Calculated properties

Compound  Case  Theory  Remark  Result
amorphous InGaZnO4 bearing 6.9 OH per nm², with adsorbed O3  coverage 0.86 per nm², intact  r²SCAN+rVV10  one small patch, and a learned potential made the glass; the surface is metastable, as it has a lower form; a bond of the surface opens  Bader charge on the adsorbate (net, positive for electron loss) -0.71 e; ΔE_vac on adsorption 0.54 eV
CH3CH(CH3)NC(CH3)NC(CH)CH3 adsorbed on CoSi(100) exposing both Co and Si atoms  -  rev-vdW-DF2  -  Bader charge on the adsorbate (net) -1.53 e; adsorbate-induced work function change, one adsorbate per 1.56 nm² -0.91 eV; highest harmonic vibrational frequency of the adsorbate 3047 cm^-1
H2 adsorbed at the hydroxylated (001) surface of anatase TiO2, with a terminal OH density of 4.7 nm⁻²  coverage 0.78 per nm², intact  r²SCAN+rVV10  the real surface's reconstruction is left out  Bader charge on the adsorbate (net, positive for electron loss) 0.01 e; ΔE_vac on adsorption 0.00 eV
HCOO on Br-precovered Mo(110) (5.3 Br/nm²)  1.12 nm² cell  rev-vdW-DF2  the layer rearranges into a higher form than its reference, and a lower one may exist  Bader charge on the adsorbate (net) -0.70 e; adsorbate-induced work function change -0.21 eV; highest harmonic vibrational frequency of the adsorbate 2976 cm^-1
SiClN(CH3)2 on Si-terminated TiSi(210) (b < c < a setting)  -  rev-vdW-DF2  -  Bader charge on the adsorbate (net) -0.38 e; adsorbate-induced work function change, one adsorbate per 0.97 nm² -0.21 eV; highest harmonic vibrational frequency of the adsorbate 3023 cm^-1
AlMe3 adsorbed on bare α-MoO3(010)  coverage 0.77 per nm², intact  r²SCAN+rVV10  the gap nearly closes, so it's sensitive to the cell and method; at best metastable, as a reacted form is lower in r2SCAN+rVV10  Bader charge on the adsorbate (net, positive for electron loss) 0.36 e; ΔE_vac on adsorption -0.06 eV
Al(C2H5)3Cl adspecies on the Al termination of CuAl2(001) (theta phase)  -  rev-vdW-DF2  -  Bader charge on the adsorbate (net) -0.94 e; adsorbate-induced work function change, one adsorbate per 1.46 nm² 0.28 eV; highest harmonic vibrational frequency of the adsorbate 2994 cm^-1
Mo(NMe2)4 adsorbed on hydroxylated monoclinic HfO2(-111), with 2.3 terminal OH and 2.3 bridging OH per nm²  coverage 0.76 per nm², intact  r²SCAN+rVV10  not fully relaxed  Bader charge on the adsorbate (net, positive for electron loss) 0.08 e; ΔE_vac on adsorption -0.76 eV; unsigned net spin moment of the adsorbate by Hirshfeld population analysis 1.91 Bohr magnetons